the reaction SiH2N(CH3)2* → SiHN(CH3)2* + H* on W(110) by harmonic transition-state theory on rev-vdW-DF2 (remark: this method missed its lab check on barriers) → log10 of the backward rate constant in s⁻¹ (300 °C, per site at unit coverages) 10.0
the reaction CH3CHCH2* → CH3CCH2* + H* on N/Ti-terminated TiN(100) by harmonic transition-state theory on RPBE//rev-vdW-DF2 → log10 of the backward rate constant in s⁻¹ (300 °C, per site at unit coverages) 7.4, log10 of the reaction probability per collision from the gas (300 °C) -18.3
elementary step SiBrI* + * → SiBr* + I* on tetragonal MoSi$_2$(112) with Si termination by harmonic transition-state theory on RPBE//rev-vdW-DF2 (remark: the surface itself rearranges) → log10 of the backward rate constant in s⁻¹ (300 °C, per site at unit coverages) 7.6
NH* → H* + N* on Si-terminated CoSi$_2$(111) by harmonic transition-state theory on rev-vdW-DF2 (remark: this method missed its lab check on barriers; the surface itself rearranges) → log10 of the backward rate constant in s⁻¹ (300 °C, per site at unit coverages) 3.6
dissociation step SiO(a) → O(a) + Si(a) on a C54-type TiSi$_2$(111) slab terminated by Si by harmonic transition-state theory on RPBE//rev-vdW-DF2 (remark: the surface itself rearranges) → log10 of the backward rate constant in s⁻¹ (300 °C, per site at unit coverages) 8.4
reaction ScBr* → Sc* + Br* on Al/Sc-terminated Al3Sc(111) precovered with 12.1 N per nm², 1.16 nm² cell by harmonic transition-state theory on RPBE//rev-vdW-DF2 (remark: the surface itself rearranges; the layer rearranges into a higher form than its reference, and a lower one may exist; the layer rearranges into a lower form than its reference; an adsorbed state may be short-lived; the layer has a lower arrangement that the search missed; the barrier may be too high, as the path starts above the reactants' lowest state; the saddle has no imaginary mode on a rigid slab; may include a further rebuilding of the surface) → log10 of the backward rate constant in s⁻¹ (300 °C, per site at unit coverages) 4.1
the reaction MoO2F2* + Si(CH3)3* → MoO2F* + SiF(CH3)3* on Mo(110) by harmonic transition-state theory on rev-vdW-DF2 (remark: this method missed its lab check on barriers; only an estimate, as no saddle converged; further bonds break past the saddle) → log10 of the backward rate constant in s⁻¹ (300 °C, per site at unit coverages) 1.0
CuH_ads → Cu_ads + H_ads on θ-CuAl$_2$(001), Al-terminated by harmonic transition-state theory on RPBE//rev-vdW-DF2 (remark: the surface itself rearranges; a lower minimum than the products' lies just after the saddle) → log10 of the backward rate constant in s⁻¹ (300 °C, per site at unit coverages) 11.8
decomposition CH$_3$O* → CH$_3$* + O* over Al-terminated γ-TiAl(110) by harmonic transition-state theory on RPBE//rev-vdW-DF2 (remark: may include the slab's own magnetism; the program warned about an electronic state; a lower minimum than the products' lies just after the saddle) → log10 of the backward rate constant in s⁻¹ (300 °C, per site at unit coverages) -7.9
the reaction Si2H6* → SiH3SiH2* + H* on Rh(111) precovered with 1.9 acac per nm², 1.57 nm² cell, acac: acetylacetonate by harmonic transition-state theory on RPBE//rev-vdW-DF2 (remark: a bond is so stretched that an adsorbate may be little more than its pieces; an adsorbed state may be short-lived; the saddle is mainly another motion than the bond's breaking) → log10 of the backward rate constant in s⁻¹ (300 °C, per site at unit coverages) -24.1
*IrCl3 + *B → *IrCl2 + *BCl on Ir(111) by harmonic transition-state theory on RPBE//rev-vdW-DF2 (remark: a bond is so stretched that an adsorbate may be little more than its pieces) → log10 of the backward rate constant in s⁻¹ (300 °C, per site at unit coverages) -5.7
H$_2$O* + Cl* -> HCl* + OH* step on the Al-terminated Al$_3$Ta(110) slab by harmonic transition-state theory on RPBE//rev-vdW-DF2 → log10 of the backward rate constant in s⁻¹ (300 °C, per site at unit coverages) 10.6